Simulation summary

| formula | system | theory | remark | result |
|---|---|---|---|---|
| diffusion of the Si self-interstitial along the coincidence interface of Si-terminated NiSi2(111) with Ti-terminated TiN(111) | commensurate 7:12 interface supercell, rotated 10.9°, TiN strained -2.8%/-2.8% | RPBE | the same calculation in r2SCAN missed its lab check; an idealized interface; a path might leave an antisite behind; the defect's lowest form includes an antisite, and might come apart | migration barrier in the easiest direction minus the bulk's 0.60 eV; migration barrier in the easiest direction minus the bulk's, plus the segregation energy -2.27 eV |
| Cl_i migration along the (11-22) twin boundary of WC-structure TaN | - | PBEsol | not checked against measurements; the defect's lowest form includes an antisite, and might come apart; some host atoms leave their sites in the lowest form | migration barrier in the easiest direction minus the bulk's -3.14 eV; migration barrier in the easiest direction minus the bulk's, plus the segregation energy -12.21 eV |
| diffusion of the Si self-interstitial along the coincidence interface of B20 CoSi(001) with Ru(0001) | matched at 5:15 surface cells, rotated by 11.6°, Ru strained by 2.5% and -1.4% | RPBE | the same calculation in r2SCAN missed its lab check; an idealized interface; not relaxed in its magnetic state; the defect's lowest form includes an antisite, and might come apart; the interface was relaxed in a higher electronic state | migration barrier in the easiest direction minus the bulk's 0.97 eV |